Simulation summary

We ran r2SCAN+U on CeNa3I4Br2 (C2) and found that its Ce spin moment magnitude (with SOC) is 1.01 Bohr magnetons and its total spin moment M_spin with spin–orbit coupling (SOC) is 0.99 μB per formula unit.